First-principles data

Ga3 In1 Te4 (P3m1, No. 156); PBE+D3(BJ); a: 4.133 Å; length of lattice vector c: 16.78 Å; crystal density: 5.580 g/cc; average nearest-neighbor distance ⟨dNN⟩: 2.627 Å; d_min(Te–first shell): 2.696 Å; distance from tellurium to the furthest atom in its first coordination sphere: 2.812 Å
YAl2InN4 (I-4m2); GGA-PBEsol; V/N: 11.1 Å^3/atom
w-BN (P6₃mc, No. 186), uniaxial strain ε = -1.5% along [0001]; non-SCC DFTB (tight binding); hole eff. mass (directional harmonic avg.): 0.796 m₀; strain energy: 3.377 meV/atom; uniaxial stress (+ tensile, − compressive): -11.69 GPa
AlBN2 (R3m); GGA-PBEsol (remark: without LO-TO splitting); ω_max(Γ): 1022 cm^-1